crystal, symmetry, functional, remark, heat of formation [eV/atom]
MgPb3S3Se, R3m, LAK, doubtful: it includes the strain energy of another functional's geometry, -0.87
La-Zn-Sn compound La2Zn5Sn3, P-4m2, PET-OMat-S (machine-learned potential), -, -0.32
Co-Pt-Ni compound Co2Pt3Ni2, Cm, optPBE-vdW, doubtful: it includes the strain energy of another functional's geometry, -0.02
CrBiS2, R-3m, SevenNet-l3i5 (machine-learned potential), -, -0.55
Ga4Al2As3P3, P3m1, PET-OMAD-S (machine-learned potential), -, -0.40
KGeBiI6, P312, DFT-PBEsol, -, -0.83
BeZn3S3Se, P3m1, DFT-PBEsol, -, -0.81
Mg6Co2Ag, P-3m1, MACE-MPA-0 (machine-learned potential), -, 0.09
cesium iron fluoride Cs2FeF5, P4/mmm, DFT (LDA), doubtful: it includes the strain energy of another functional's geometry, -2.86
Cs2PdHgBr6, I4/mmm, DFT-HSE06, -, -1.19
rubidium potassium copper phosphide RbK2Cu3P2, R-3m, DFT-r2SCAN, -, -0.42
Ba-Zn-Mg compound Ba2ZnMg, Imm2, r²SCAN+SOC, doubtful: it includes the strain energy of another functional's geometry, -0.08
C12H4F4Br2O2, P-1, optPBE-vdW, -, -0.45
Y2PdMn3Sn4, P-4m2, DFT-PBEsol, -, -0.20
Hf-Ni compound Hf3Ni, I4/mmm, DFT-PBEsol, -, 0.01
bismuth orthoniobate (BiNbO4), Cmc21, WC, doubtful: it includes the strain energy of another functional's geometry, -2.18